HSE06 (relaxed in HSE06) predicts that interstitial O in amorphous InGaZnO4 of low density (5.24 g/cm³) (at a site where it rests at charge 0 as a peroxide ion, with O bonded to Ga at 1.87 Å, Zn at 2.11 Å, and O bonded to Ga at 1.91 Å, In at 2.54 Å) (remark: a learned potential made the glass; not checked against measurements, and a related check on crystals missed; the RPA puts such levels lower in energy; one site in one model) has a transition level below conduction band (0/-2) of 1.21 eV.